Computed values

Formula	Space group	System	Method	Result
orthorhombic TiMnGa₂	Pmmm	(110)-oriented surface, 4.4 Å film	DFT-PBEsol	magnetic moment 0.74 μB per atom
orthorhombic Pb₂SnSe₂Te	Imm2	(010)-oriented surface, 9.3 Å film	DFT-PBE	ionization energy 4.18 eV
orthorhombic CuIn₄	Ccce	-	PET-OMAD-S (machine-learned potential)	volume 22.5 Å³ per atom
CsCl-type ScAg	-	(110)-oriented surface, 12.0 Å film	DFT-PBEsol	mean distance to the nearest neighbour 2.859 Å; distance between the film's outermost nuclei 9.580 Å; shortest distance between two atoms 2.798 Å